Simulation summary

[r²SCAN + transition-state theory with a kT/h prefactor] a regular Al-O bond near the interface of amorphous HfO2 on amorphous Al2O3, 1.3 Å into the amorphous Al2O3 from interface 1, total charge 0, reaction: Al-O + H2 → Al-H + H-O (remark: one path at one site in one model; the bonds that change differ from those named; not checked against measurements): decadic logarithm of the forward rate constant in 1/s, corrected for zero-point energy, at 125 °C = -3.8, decadic logarithm of the forward rate constant in 1/s, corrected for zero-point energy, at 400 °C = 3.2, zero-point-corrected log10 of the reverse reaction rate in s⁻¹ at 125 °C = 9.3, zero-point-corrected log10 of the reverse reaction rate in s⁻¹ at 400 °C = 11.0
[RPBE + transition-state theory with a kT/h prefactor] O dangling bond with three Hf back bonds close to the interface of amorphous HfO₂ on monolayer MoS₂, 1.8 Å into the amorphous HfO2 from interface 1, total charge 0, reaction: O-H + H′2 → O-H′ + HH′ (remark: one path at one site in one model; not checked against measurements): decadic logarithm of the forward rate constant in 1/s, corrected for zero-point energy, at 125 °C = -0.4, decadic logarithm of the forward rate constant in 1/s, corrected for zero-point energy, at 400 °C = 5.3, zero-point-corrected log10 of the reverse reaction rate in s⁻¹ at 125 °C = 0.7, zero-point-corrected log10 of the reverse reaction rate in s⁻¹ at 400 °C = 5.9
[HISS + transition-state theory with a kT/h prefactor] As dangling bond with two Ga and one Al back bonds near the interface between Al₂O₃ and As-terminated GaAs(001), 1.0 Å into the GaAs from interface 2, the lower As-terminated (001) face of GaAs against Al2O3, total charge 0, reaction: As• + H2 → As-H + H (remark: one path at one site in one model; the released atom ends up bonded, not free; not checked against measurements): decadic logarithm of the forward rate constant in 1/s, corrected for zero-point energy, at 125 °C = 5.2, decadic logarithm of the forward rate constant in 1/s, corrected for zero-point energy, at 400 °C = 8.6
[HISS + transition-state theory with a kT/h prefactor] regular Si-N bond near the interface of nitrided SiO2 on Si(001), 1.5 Å into the amorphous SiO2 from interface 1, total charge 0, reaction: Si-N + HF → Si-F + H-N (remark: one path at one site in one model; may include a change elsewhere in the stack; more than one step, with one saddle converged; not checked against measurements): decadic logarithm of the forward rate constant in 1/s, corrected for zero-point energy, at 125 °C = 3.8, decadic logarithm of the forward rate constant in 1/s, corrected for zero-point energy, at 400 °C = 7.8, zero-point-corrected log10 of the reverse reaction rate in s⁻¹ at 125 °C = -5.8, zero-point-corrected log10 of the reverse reaction rate in s⁻¹ at 400 °C = 2.1
[r²SCAN + transition-state theory with a kT/h prefactor] V_O defect in the interface region of a-Al₂O₃ on a-In₃GaZn₂O₈, 6.7 Å into the amorphous In3GaZn2O8 from interface 2, total charge +2, reaction: H in the O vacancy + H on a nearby anion → the vacancy + H2 (remark: one path at one site in one model; not checked against measurements): decadic logarithm of the forward rate constant in 1/s, corrected for zero-point energy, at 125 °C = 3.2, decadic logarithm of the forward rate constant in 1/s, corrected for zero-point energy, at 400 °C = 7.4
[RPBE + transition-state theory with a kT/h prefactor] intact In–O bond close to the interface between amorphous SiO₂ and the amorphous InGaZnO₄ beneath it (model 2), 0.4 Å into the amorphous SiO2 from interface 1, total charge 0, reaction: among the atoms of In-O + H2, a step that breaks H-H and forms In-H and O-H (remark: one path at one site in one model; a more direct path may be much lower; not checked against measurements): decadic logarithm of the forward rate constant in 1/s, corrected for zero-point energy, at 125 °C = -7.6, decadic logarithm of the forward rate constant in 1/s, corrected for zero-point energy, at 400 °C = 1.0
[r²SCAN + transition-state theory with a kT/h prefactor] an O vacancy near the interface of amorphous HfO2 on amorphous In2O3, 0.5 Å into the amorphous In2O3 from interface 2, total charge +1, reaction: H in the O vacancy → the vacancy + H on a nearby anion (remark: one path at one site in one model; not checked against measurements): decadic logarithm of the forward rate constant in 1/s, corrected for zero-point energy, at 125 °C = 1.0, decadic logarithm of the forward rate constant in 1/s, corrected for zero-point energy, at 400 °C = 6.1
[r²SCAN + transition-state theory with a kT/h prefactor] Si4O5N2 on Si(001), Si dangling bond (backed by three Si, a centre of the Pb family) near the interface, 0.9 Å into the Si from interface 1, total charge 0, reaction: Si• + HF → Si-F + H (remark: one path at one site in one model; a route with other bond changes is lower; the released atom ends up bonded, not free; not checked against measurements): decadic logarithm of the forward rate constant in 1/s, corrected for zero-point energy, at 125 °C = 6.5, decadic logarithm of the forward rate constant in 1/s, corrected for zero-point energy, at 400 °C = 9.4, zero-point-corrected log10 of the reverse reaction rate in s⁻¹ at 125 °C = -2.6, zero-point-corrected log10 of the reverse reaction rate in s⁻¹ at 400 °C = 4.0
[HISS + transition-state theory with a kT/h prefactor] V_O near the interface of orthorhombic Hf₀.₅Zr₀.₅O₂ with its (100) face on amorphous SiO₂, 1.8 Å into the amorphous SiO2 from interface 1, total charge 0, reaction: Si-Si + H2O → Si-OH + H-Si (remark: one path at one site in one model; not checked against measurements): decadic logarithm of the forward rate constant in 1/s, corrected for zero-point energy, at 125 °C = -14.5, decadic logarithm of the forward rate constant in 1/s, corrected for zero-point energy, at 400 °C = -3.1, zero-point-corrected log10 of the reverse reaction rate in s⁻¹ at 125 °C = -12.2, zero-point-corrected log10 of the reverse reaction rate in s⁻¹ at 400 °C = -1.7
[r²SCAN + transition-state theory with a kT/h prefactor] regular O atom near the interface of HfO2/SiO2 on Si(001), 2.2 Å into the amorphous SiO2 from interface 4, the lower (001) face of Si against SiO2, total charge +1, reaction: H in a bond of the channel → H on the interface's O (remark: one path at one site in one model; not checked against measurements): decadic logarithm of the forward rate constant in 1/s, corrected for zero-point energy, at 125 °C = -0.1, decadic logarithm of the forward rate constant in 1/s, corrected for zero-point energy, at 400 °C = 5.5, zero-point-corrected log10 of the reverse reaction rate in s⁻¹ at 125 °C = 1.3, zero-point-corrected log10 of the reverse reaction rate in s⁻¹ at 400 °C = 6.3
[HISS + transition-state theory with a kT/h prefactor] an O vacancy near the interface of Al2O3 on GaN(0001), 4.8 Å into the amorphous Al2O3 from interface 1, the Ga face, (0001), of GaN against Al2O3, total charge +1, reaction: H in the O vacancy → the vacancy + H on a nearby anion (remark: one path at one site in one model; not checked against measurements): decadic logarithm of the forward rate constant in 1/s, corrected for zero-point energy, at 125 °C = -15.5, decadic logarithm of the forward rate constant in 1/s, corrected for zero-point energy, at 400 °C = -3.7, zero-point-corrected log10 of the reverse reaction rate in s⁻¹ at 125 °C = -2.9, zero-point-corrected log10 of the reverse reaction rate in s⁻¹ at 400 °C = 3.8
[HSE06 + transition-state theory with a kT/h prefactor] non-defect Hf-O bond near the interface of a-In₃GaZn₂O₈ covered by a-HfO₂, 1.7 Å into the amorphous HfO2 from interface 1, total charge 0, reaction: among the atoms of Hf-O + H2, a step that breaks Zn-O and H-H and forms In-H, Zn-O and O-H (remark: one path at one site in one model; a more direct path may be much lower; not checked against measurements): decadic logarithm of the forward rate constant in 1/s, corrected for zero-point energy, at 125 °C = 8.6, decadic logarithm of the forward rate constant in 1/s, corrected for zero-point energy, at 400 °C = 10.6, zero-point-corrected log10 of the reverse reaction rate in s⁻¹ at 125 °C = 6.5, zero-point-corrected log10 of the reverse reaction rate in s⁻¹ at 400 °C = 9.3
[LC-ωPBE + transition-state theory with a kT/h prefactor] dangling bond on a Si atom back-bonded to three Si, near the interface between SiO₂ and Si-strained Si₀.₇₅Ge₀.₂₅(001), 0.8 Å into the Si0.75Ge0.25 from interface 2, total charge 0, reaction: Si• + H2 → Si-H + H (remark: one path at one site in one model; the released atom ends up bonded, not free; an end point may not be fully relaxed; the same calculation in HSE06 missed its lab check): decadic logarithm of the forward rate constant in 1/s, corrected for zero-point energy, at 125 °C = -0.2, decadic logarithm of the forward rate constant in 1/s, corrected for zero-point energy, at 400 °C = 5.4
[RPBE + transition-state theory with a kT/h prefactor] Ga3≡N• dangling bond near the Si₃N₄/polar GaN interfaces, 0.9 Å into the GaN from interface 2, the N face, (000-1), of GaN against Si3N4, total charge 0, reaction: N-H → bare N + H on a nearby anion (remark: one path at one site in one model; not checked against measurements): decadic logarithm of the forward rate constant in 1/s, corrected for zero-point energy, at 125 °C = 10.5, decadic logarithm of the forward rate constant in 1/s, corrected for zero-point energy, at 400 °C = 11.7
[HSE06 + transition-state theory with a kT/h prefactor] DB_Si (Ge2Si back-bond configuration) near the Si₀.₇₅Ge₀.₂₅(001)/SiO₂/HfO₂ interface (Si₀.₇₅Ge₀.₂₅ at the in-plane lattice constant of Si), 0.6 Å into the Si0.75Ge0.25 from interface 4, the lower (001) face of Si0.75Ge0.25 against SiO2, total charge 0, reaction: Si-F + H2O → Si-OH + HF (remark: one path at one site in one model; not checked against measurements): decadic logarithm of the forward rate constant in 1/s, corrected for zero-point energy, at 125 °C = -6.8, decadic logarithm of the forward rate constant in 1/s, corrected for zero-point energy, at 400 °C = 1.5, zero-point-corrected log10 of the reverse reaction rate in s⁻¹ at 125 °C = -3.3, zero-point-corrected log10 of the reverse reaction rate in s⁻¹ at 400 °C = 3.6
[RPBE + transition-state theory with a kT/h prefactor] V_O defect in the interface region of a-HfO₂ on a-SiO₂, 5.4 Å into the amorphous SiO2 from interface 1, total charge 0, reaction: Si-Si + H2 → Si-H + H-Si (remark: one path at one site in one model; not checked against measurements): decadic logarithm of the forward rate constant in 1/s, corrected for zero-point energy, at 125 °C = -32.9, decadic logarithm of the forward rate constant in 1/s, corrected for zero-point energy, at 400 °C = -14.0
[HISS + transition-state theory with a kT/h prefactor] Ge DB backed by three Ge atoms near the Ge(001)/Al₂O₃ interface, 0.6 Å into the Ge from interface 2, the lower (001) face of Ge against Al2O3, total charge 0, reaction: Ge• + H2 → Ge-H + H (remark: one path at one site in one model; the released atom ends up bonded, not free; an end point may not be fully relaxed; not checked against measurements): decadic logarithm of the forward rate constant in 1/s, corrected for zero-point energy, at 125 °C = -2.3, decadic logarithm of the forward rate constant in 1/s, corrected for zero-point energy, at 400 °C = 4.1
[RPBE + transition-state theory with a kT/h prefactor] a C dangling bond (backed by three C) near the interface of SiO2 on diamond(111), 0.7 Å into the diamond from interface 1, total charge 0, reaction: C• + H2 → C-H + H (remark: one path at one site in one model; not checked against measurements): decadic logarithm of the forward rate constant in 1/s, corrected for zero-point energy, at 125 °C = 5.2, decadic logarithm of the forward rate constant in 1/s, corrected for zero-point energy, at 400 °C = 8.6, zero-point-corrected log10 of the reverse reaction rate in s⁻¹ at 125 °C = 8.2, zero-point-corrected log10 of the reverse reaction rate in s⁻¹ at 400 °C = 10.3
[HSE06 + transition-state theory with a kT/h prefactor] V_O defect in the interface region of a-HfO₂ on a-InGaZn₄O₇, 2.7 Å into the amorphous InGaZn4O7 from interface 1, total charge +2, reaction: H in the O vacancy + H on a nearby anion → the vacancy + H2 (remark: one path at one site in one model; not checked against measurements): decadic logarithm of the forward rate constant in 1/s, corrected for zero-point energy, at 125 °C = 6.0, decadic logarithm of the forward rate constant in 1/s, corrected for zero-point energy, at 400 °C = 9.0, zero-point-corrected log10 of the reverse reaction rate in s⁻¹ at 125 °C = 10.8, zero-point-corrected log10 of the reverse reaction rate in s⁻¹ at 400 °C = 11.9
[HISS + transition-state theory with a kT/h prefactor] non-defect Zn-O bond near the interface of a-InGaZn₄O₇ covered by a-Al₂O₃, 0.1 Å into the amorphous InGaZn4O7 from interface 2, total charge 0, reaction: Zn-O + H2O → Zn-OH + H-O (remark: one path at one site in one model; the bonds that change differ from those named; an end point may not be fully relaxed; more than one step, with one saddle converged; not checked against measurements): decadic logarithm of the forward rate constant in 1/s, corrected for zero-point energy, at 125 °C = 0.1, decadic logarithm of the forward rate constant in 1/s, corrected for zero-point energy, at 400 °C = 5.5
[HSE06 + transition-state theory with a kT/h prefactor] vacant N site near the interface of Si₃N₄ on both polar faces of Al₀.₂₅Ga₀.₇₅N, 3.4 Å into the amorphous Si3N4 from interface 1, the metal face, (0001), of Al0.25Ga0.75N against Si3N4, total charge +2, reaction: H in the N vacancy → the vacancy + H on a nearby anion (remark: one path at one site in one model; not checked against measurements): decadic logarithm of the forward rate constant in 1/s, corrected for zero-point energy, at 125 °C = -5.2, decadic logarithm of the forward rate constant in 1/s, corrected for zero-point energy, at 400 °C = 2.4, zero-point-corrected log10 of the reverse reaction rate in s⁻¹ at 125 °C = -8.9, zero-point-corrected log10 of the reverse reaction rate in s⁻¹ at 400 °C = 0.2
[HISS + transition-state theory with a kT/h prefactor] non-defect Ga-O bond near the interface of a-InGaZnO₄ covered by a-HfO₂, 1.4 Å into the amorphous InGaZnO4 from interface 1, total charge 0, reaction: among the atoms of Ga-O + HF, a step that breaks Ga-O, In-O, In-O, In-O, In-F, In-O, In-O, Zn-O, Zn-O, O-Hf, O-Hf and Hf-O and forms Ga-F, Ga-O, Ga-O, Ga-O, In-O, In-O, In-O, In-O, Zn-O, O-Hf, Hf-O, Hf-O and Hf-H (remark: one path at one site in one model; a more direct path may be much lower; may include a change elsewhere in the stack; not checked against measurements): decadic logarithm of the forward rate constant in 1/s, corrected for zero-point energy, at 125 °C = -4.5, decadic logarithm of the forward rate constant in 1/s, corrected for zero-point energy, at 400 °C = 2.8
[r²SCAN + transition-state theory with a kT/h prefactor] vacant O site near the interface of amorphous Al₂O₃ on bixbyite-phase In₂O₃(001), 5.2 Å into the amorphous Al2O3 from interface 1, total charge +1, reaction: H in the O vacancy → the vacancy + H on a nearby anion (remark: one path at one site in one model; may include a change elsewhere in the stack; not checked against measurements): decadic logarithm of the forward rate constant in 1/s, corrected for zero-point energy, at 125 °C = -18.3, decadic logarithm of the forward rate constant in 1/s, corrected for zero-point energy, at 400 °C = -5.3
[r²SCAN + transition-state theory with a kT/h prefactor] a Ge dangling bond (backed by three O) near the interface of GeO2 on Ge(001), 3.7 Å into the amorphous GeO2 from interface 2, total charge 0, reaction: Ge-H → bare Ge + H on a nearby anion (remark: one path at one site in one model; not checked against measurements): decadic logarithm of the forward rate constant in 1/s, corrected for zero-point energy, at 125 °C = 0.8, decadic logarithm of the forward rate constant in 1/s, corrected for zero-point energy, at 400 °C = 6.0
[r²SCAN + transition-state theory with a kT/h prefactor] Si DB with three C nearest neighbours near the interface of SiO₂/4H-SiC, polar faces, 0.8 Å into the 4H-SiC from interface 1, the Si face, (0001), of 4H-SiC against SiO2, total charge 0, reaction: Si-Cl + H2O → Si-OH + HCl (remark: one path at one site in one model; an end point may not be fully relaxed; not checked against measurements): decadic logarithm of the forward rate constant in 1/s, corrected for zero-point energy, at 125 °C = -6.3, decadic logarithm of the forward rate constant in 1/s, corrected for zero-point energy, at 400 °C = 1.8
[HISS + transition-state theory with a kT/h prefactor] an O vacancy near the interface of amorphous Al2O3 on amorphous InGa3Zn2O8, 1.2 Å into the amorphous Al2O3 from interface 1, total charge +1, reaction: H in the O vacancy → the vacancy + H on a nearby anion (remark: one path at one site in one model; not checked against measurements): decadic logarithm of the forward rate constant in 1/s, corrected for zero-point energy, at 125 °C = -4.2, decadic logarithm of the forward rate constant in 1/s, corrected for zero-point energy, at 400 °C = 3.0, zero-point-corrected log10 of the reverse reaction rate in s⁻¹ at 125 °C = -1.5, zero-point-corrected log10 of the reverse reaction rate in s⁻¹ at 400 °C = 4.6
[HSE06 + transition-state theory with a kT/h prefactor] As3≡Ga• dangling bond near the HfO₂/GaAs(110) interface, 1.0 Å into the GaAs from interface 2, the lower (110) face of GaAs against HfO2, total charge +1, reaction: Ga-H + H in a bond of the channel → bare Ga + H2 (remark: one path at one site in one model; the bonds that change differ from those named; not checked against measurements): decadic logarithm of the forward rate constant in 1/s, corrected for zero-point energy, at 125 °C = 0.7, decadic logarithm of the forward rate constant in 1/s, corrected for zero-point energy, at 400 °C = 5.9, zero-point-corrected log10 of the reverse reaction rate in s⁻¹ at 125 °C = 4.7, zero-point-corrected log10 of the reverse reaction rate in s⁻¹ at 400 °C = 8.3
[HISS + transition-state theory with a kT/h prefactor] regular O atom near the interface of amorphous Al2O3 on β-Ga2O3(-201), 1.4 Å into the amorphous Al2O3 from interface 1, total charge +1, reaction: O-H → H on another O, sought towards the channel's middle (remark: one path at one site in one model; not checked against measurements): decadic logarithm of the forward rate constant in 1/s, corrected for zero-point energy, at 125 °C = 9.5, decadic logarithm of the forward rate constant in 1/s, corrected for zero-point energy, at 400 °C = 11.1, zero-point-corrected log10 of the reverse reaction rate in s⁻¹ at 125 °C = 6.2, zero-point-corrected log10 of the reverse reaction rate in s⁻¹ at 400 °C = 9.2
[HISS + transition-state theory with a kT/h prefactor] vacant O site near the interface of SiO₂ on both polar faces of Al₀.₂₅Ga₀.₇₅N, 1.0 Å into the amorphous SiO2 from interface 1, the metal face, (0001), of Al0.25Ga0.75N against SiO2, total charge 0, reaction: the O vacancy + H2 → 2 H on its cations (remark: one path at one site in one model; the reactants have a lower arrangement; not checked against measurements): decadic logarithm of the forward rate constant in 1/s, corrected for zero-point energy, at 125 °C = 5.9, decadic logarithm of the forward rate constant in 1/s, corrected for zero-point energy, at 400 °C = 9.0
[r²SCAN + transition-state theory with a kT/h prefactor] As dangling bond (back-bonds to one As, one Ga and one In) near Al₂O₃ on In₀.₅Ga₀.₅As(001) with an As-terminated surface, 1.4 Å into the In0.5Ga0.5As from interface 2, the lower As-terminated (001) face of In0.5Ga0.5As against Al2O3, total charge +1, reaction: As-H + H in a bond of the channel → bare As + H2 (remark: one path at one site in one model; the bonds that change differ from those named; more than one step, with one saddle converged; the reactants have a lower arrangement; not checked against measurements): decadic logarithm of the forward rate constant in 1/s, corrected for zero-point energy, at 125 °C = -5.9, decadic logarithm of the forward rate constant in 1/s, corrected for zero-point energy, at 400 °C = 2.0
[r²SCAN + transition-state theory with a kT/h prefactor] a regular O atom near the interface of amorphous SiO2 on β-Ga2O3(-201), 1.3 Å into the amorphous SiO2 from interface 2, total charge +1, reaction: among the atoms of O-H, a step that breaks Ga-O, Ga-O and O-H and forms O-H (remark: one path at one site in one model; a more direct path may be much lower; not checked against measurements): decadic logarithm of the forward rate constant in 1/s, corrected for zero-point energy, at 125 °C = 5.1, decadic logarithm of the forward rate constant in 1/s, corrected for zero-point energy, at 400 °C = 8.5
[HISS + transition-state theory with a kT/h prefactor] defect-free O site near the all-amorphous interface of HfO₂ on InGa₃Zn₂O₈, 0.7 Å into the amorphous InGa3Zn2O8 from interface 1, total charge +1, reaction: O-H → H on another O, sought towards the channel's middle (remark: one path at one site in one model; not checked against measurements): decadic logarithm of the forward rate constant in 1/s, corrected for zero-point energy, at 125 °C = 2.7, decadic logarithm of the forward rate constant in 1/s, corrected for zero-point energy, at 400 °C = 7.1, zero-point-corrected log10 of the reverse reaction rate in s⁻¹ at 125 °C = 4.4, zero-point-corrected log10 of the reverse reaction rate in s⁻¹ at 400 °C = 8.1